Calculations on a surface Cu atom (bonded to 9 Cu, and to B and Br of the adsorbate; 0.1 Å above the adsorbate-free surface's top heavy atom; one of 3 alike) beside intact adsorbed BBr3 on clean Cu(111) (θ = 1.14 nm⁻²) with r2SCAN ΔSCF on r2SCAN+rVV10 geometries (remark: its lab check passed, but had no case like this; at best metastable, as a reacted form is lower) yield a core-level Cu 2p3/2 binding energy (from the Fermi level, calibrated to one measured line) of 932.89 eV, a core-level Cu 2p3/2 binding-energy shift (relative to the substrate's own line) of 0.09 eV, an initial-state part of the Cu 2p3/2 shift (relative to the substrate's own line) of 0.12 eV and a final-state (screening) part of the Cu 2p3/2 shift (relative to the substrate's own line) of -0.03 eV.